At the MACE-MPA-0 (machine-learned potential) level, a Rh_{Ta} center in wolframite-type gallium tantalate (1 out of 4) shows a substitution energy of 8.81 eV.
According to r2SCAN+SOC, Pb substituting for Sb in BaSbAs2 in C2/m (1 in 8) (remark: doubtful: it includes the strain energy of another functional's geometry) has a substitution energy of 0.29 eV.
At the r2SCAN+SOC level, a Ba_{Sr} center in strontium gold silicide (SrAuSi) in P-3m1 (1 out of 18) shows a substitution energy of 0.25 eV.
At the DFT-HSE06 level, V substituting for Cr in SrCrO4 in I41/a (1 in 4) shows a substitution energy of -0.93 eV.
At the PET-OMAD-S (machine-learned potential) level, Cl substituting for Te in CuSbTe in P213 (1 in 8) shows a substitution energy of -0.25 eV.
According to DFT-r2SCAN, Ga substituting for Ge (site 2 of 2) in MgSnGe2O6 in R3 (1 in 8) has a substitution energy of 0.67 eV.
According to r2SCAN+SOC, a Ca_{Sn} center in intermetallic Ti2Sn in P63/mmc (1 out of 12) (remark: doubtful: it includes the strain energy of another functional's geometry) has a substitution energy of 3.68 eV.
At the MACE-MPA-0 (machine-learned potential) level, a Ge_{P} center (site 1 of 2) in Al2 As1 P1 in R3 (1 out of 8) shows a substitution energy of 1.26 eV.